Simulation summary

crystal	space group	case	method	remark	result
NaBiTi2O6 (sodium bismuth titanium oxide)	R3	neutral sodium vacancy defect (Vac_{Na}), 40-atom supercell	DFT-r2SCAN	doubtful	total spin magnetic moment of the cell 1 μ_B
TlMgKSiTe4	I222	tellurium-site bromine (Br_{Te}), substitution level 1/16	r²SCAN+D3(BJ)-ATM	-	total spin magnetic moment of the cell 1 μ_B; maximum site-projected spin moment 0.325 μ_B
HfSnO4 (hafnium tin oxide)	Pmn2_1	hafnium-site lanthanum (La_{Hf}), substitution level 1/4	DFT-HSE06	doubtful	total spin magnetic moment of the cell 0.500 μ_B; maximum site-projected spin moment 0.106 μ_B
wolframite WNiO4	-	nickel-site aluminum (Al_{Ni}), substitution level 1/4	AK13	not the ground state	total spin magnetic moment of the cell 5 μ_B; maximum site-projected spin moment 1.545 μ_B
CoB (cobalt boride)	I4_1/amd	cobalt-site iron (Fe_{Co}), substitution level 1/16	DFT-r2SCAN	doubtful	total spin magnetic moment of the cell 6.189 μ_B
Al2O3	Pbcn	Mo substituting for Al, 12.5% Mo	DFT (LDA)	-	total spin magnetic moment of the cell 3 μ_B
NaMgIrH6 (sodium magnesium iridium hydride)	F-43m	magnesium-site gold (Au_{Mg}), substitution level 1/4	DFT-PBEsol	-	total spin magnetic moment of the cell 1 μ_B; maximum site-projected spin moment 0.271 μ_B
ferroelectric TaLiO3	R3c	tantalum-site gallium (Ga_{Ta}), dopant: Ga, 25%	DFT (LDA)	-	total spin magnetic moment of the cell 2 μ_B; maximum site-projected spin moment 0.535 μ_B
Ba2In2O5	Pmm2	neutral In vacancy (4-fold site), 36-atom cell	PBEsol+D3(BJ)	doubtful	total spin magnetic moment of the cell 2.982 μ_B
M-NbYO4	-	niobium-site calcium (Ca_{Nb}), substitution level 1/8	optPBE-vdW	-	total spin magnetic moment of the cell 2.999 μ_B; maximum site-projected spin moment 0.544 μ_B
Ta2O5 (tantalum oxide)	Pmmn	tantalum-site manganese (Mn_{Ta}), dopant: Mn, 25%	PBEsol+SOC	-	total spin magnetic moment of the cell 1.999 μ_B; maximum site-projected spin moment 1.950 μ_B; magnitude of the largest atomic orbital magnetic moment 0.027 μ_B
TiLaP2O8	C2	oxygen-site nitrogen (N_{O}) (site 4 of 4), substitution level 1/32	r²SCAN+rVV10	-	total spin magnetic moment of the cell 3 μ_B; maximum site-projected spin moment 0.741 μ_B